{"formula": "Zr₅CSb₃", "sg": "P6₃/mcm", "xc": "PBEsol", "bulk modulus [GPa]": 128}
{"formula": "CsSc₁₃Ti₆Se₁₀S₂₂", "sg": "P2/m", "xc": "PBEsol", "volume [Å³/atom]": 24.8}
{"formula": "SrPt₃O₆(001) surface", "sg": "Cmmm", "xc": "r2SCAN", "remark": "may be polar", "surface energy [J/m2]": 1.16}
{"formula": "YAl2", "sg": "I41/amd", "xc": "r2SCAN", "shear modulus [GPa]": 22, "Young's modulus [GPa]": 60}
{"formula": "K2MoO4", "sg": "C2/m", "case": "(100) surface", "xc": "r2SCAN", "surface energy [J/m2]": 0.27}
{"formula": "KMgBi", "sg": "Pnma", "case": "(101) surface", "xc": "r2SCAN", "ionization potential [eV]": 2.87}
{"formula": "Ac₃SnS₂(001) surface", "sg": "Pmma", "xc": "r2SCAN", "work function [eV]": 1.80}
{"formula": "Ni₂Pd₄Pt₃(105) surface", "sg": "I4mm", "xc": "r2SCAN", "surface energy [J/m2]": 1.87}